We ran transition-state theory on rev-vdW-DF2//r2SCAN+rVV10 on the reaction O-AlMeCl* + H2O → O-AlCl(OH)* + CH4 (co-reactant's ligand exchange; following O-H* + AlMe2Cl → O-AlMeCl* + CH4; the grafted Al is bonded to one O and two OH of the surface) on hydroxyl-covered α-Al2O3(0001) surface bearing 15.3 bridging OH groups nm⁻² (1.37 nm² supercell) (remark: r2SCAN+rVV10 missed its lab check on barriers) and found that its common logarithm of the rate constant in s⁻¹ for the adsorbed reactant to cross the barrier at 300 °C is 6.8 and its common logarithm of the rate constant in s⁻¹ for the adsorbed reactant to cross the barrier at 400 °C is 7.5. We ran transition-state theory on ωB97M-V//r2SCAN+rVV10 on the reaction SiCl2(g) + Cl* → SiCl3* (insertion in a surface bond) at a surface Si atom on Cl-passivated Si(001)-(2×1) with −3.0% biaxial in-plane strain (2.22 nm² supercell) (remark: not checked against measurements) and found that its common logarithm of the rate constant in s⁻¹ for the adsorbed reactant to cross the barrier at 800 °C is 8.4. We ran transition-state theory on HSE06-D3(BJ)//r2SCAN+rVV10 on the reaction OH* + EtSH → SEt* + H2O (surface group's replacement) on hydroxylated β-Ga2O3(010) with 5.8 terminal and 5.8 bridging OH/nm² (1.37 nm² supercell) (remark: not checked against measurements; the products lie above the transition state) and found that its common logarithm of the rate constant in s⁻¹ for the adsorbed reactant to cross the barrier at 400 °C is 10.6. When the reaction Bi (adatom) + As (top layer) → Bi (top layer) + As (adatom) (an adatom's exchange into the top layer) on bare AlAs(110) surface (1.36 nm² supercell) is calculated with transition-state theory on r2SCAN+rVV10 (remark: not checked against measurements; a lower path may exist), the log10(k/s⁻¹) at 400 °C is -0.8, the log10(k/s⁻¹) at 550 °C is 1.6 and the log10(k/s⁻¹) at 700 °C is 3.3.